Simulation summary

PBE predicts that the (100) LaSbTe surface in P4/nmm, #129 (11.1-Å-thick slab) has a surface formation energy of 0.78 J/m².
PBE predicts that the (010) WGeSi surface in Cmmm, #65 (12.1-Å-thick slab) has a surface formation energy of 1.74 J/m².
LDA predicts that the (010) Al3AsSb2 surface in Imm2, #44 (12.7-Å-thick slab) has a surface formation energy of 0.71 J/m².
PBEsol predicts that the (101) RbFe2As2 surface in I4/mmm, #139 (7.2-Å-thick slab) has a surface formation energy of 0.97 J/m².
MACE-MPA-0 (machine-learned potential) predicts that the (101) surface of BaCo2As2 in I4/mmm (7.3 Å film) has a surface formation energy of 0.89 J/m².
PBEsol gives the (110) chalcopyrite CdSnAs2 surface in I-42d, #122 (8.7-Å-thick slab) a surface formation energy of 0.55 J/m².
PBE+D3(BJ) gives the (11-20) ordered Ga0.5In0.5N surface in R-3m, #166 (4.8-Å-thick slab) (remark: doubtful: it includes the strain energy of another functional's geometry) a surface formation energy of 2.04 J/m².
PBE predicts that the (100) Na5SrCaP3 surface in I-4m2, #119 (9.9-Å-thick slab) has a surface formation energy of 0.38 J/m².
PET-OMAD-S+D3(BJ) (machine-learned potential) gives the (11-20) ordered CdSe0.5Te0.5 surface in P3m1, #156 (8.8-Å-thick slab) a surface formation energy of 0.44 J/m².
r2SCAN+rVV10 gives the (001) ordered NiGe0.5Si0.5 surface in P21, #4 (9.2-Å-thick slab) (remark: doubtful: it includes the strain energy of another functional's geometry) a surface formation energy of 1.00 J/m².
PBE predicts that the (010) Hf2ZrCN2 surface in Imm2, #44 (6.9-Å-thick slab) has a surface formation energy of 1.52 J/m².
PET-MAD-S 1.6 (machine-learned potential) predicts that the (001) surface of SrTe2 in Pa-3 (7.9 Å film) has a surface formation energy of 0.27 J/m².
r2SCAN gives the (110) FeCo2Ni3 surface in P4mm, #99 (6.9-Å-thick slab) (remark: doubtful: it includes the strain energy of another functional's geometry) a surface formation energy of 2.50 J/m².
PET-MAD-S 1.6+D3(BJ) (machine-learned potential) predicts that the (100) Li2CaSiO4 surface in I-42m, #121 (12.6-Å-thick slab) has a surface formation energy of 1.40 J/m².
LDA predicts that the (110) surface of MnRh in Pm-3m (12.5 Å film) has a surface formation energy of 2.43 J/m².
Measurements on Mo (bcc, Im-3m) find a mean surface energy of 2.2 J/m². MEAM (force field) predicts that the (001) Mo surface (9.5-Å-thick slab) has a surface formation energy of 2.94 J/m².